Simulation summary

r²SCAN+rVV10 gives LaBiSbO6 (P-31c) a volumetric mass density of 6.90 g/cm^3, an E_hull (compound itself excluded from the hull) of 103 meV/atom, an E_coh per atom of 5.01 eV atom⁻¹ and a total density of states (TDOS) at E_F of 0.04 per eV per atom.
r²SCAN+U predicts that NiCoO₃ (Fddd) has an E_form of -1.00 eV atom⁻¹.
r²SCAN predicts that Ba₂RhNbO₆ (Fm3̄m) has a compression modulus of 176 GPa.
r²SCAN+rVV10 predicts that NbCo₂CdP₃ (P2₁/m) has an average volume per atom of 14.7 Å^3/atom.
r²SCAN+rVV10 predicts that Al₃NTe₃ (P6₃/m) has an average volume per atom of 28.7 Å^3/atom.
r²SCAN gives the (101̄4) surface of zinc titanium nitride (R3̄m) an ionization energy of 4.55 eV.
a learned potential, on a structure that the potential relaxed and DFT didn't gives Au₆AlSi (P3̄) a mean atomic volume of the structure optimised with a machine-learned potential and not with DFT of 16.74 Å^3/atom, an energy of formation ΔE_f from a machine-learned interatomic potential at the geometry optimized with that potential rather than DFT of -0.066 eV atom⁻¹ and a MLIP energy above competing phases (MLIP-relaxed structure, no DFT relaxation) of 61 meV/atom.
Experiment gives Mn2TiO4 (Fd-3m) a saturation moment per atom of 0.0643 μB (spinel). Experiment gives Mn2TiO4 (α, P4122) an ordered moment of 4.9 μB (for Mn, Mn I site, neutron diffraction). r²SCAN+U gives spinel manganese orthotitanate (Fd3̄m) a maximum on-site magnetic moment of 4.22 Bohr magnetons, a μ_0M_s of 0.00 T and a ferromagnetic stabilization energy relative to the lowest competing magnetic order of -33.1 meV per magnetic atom.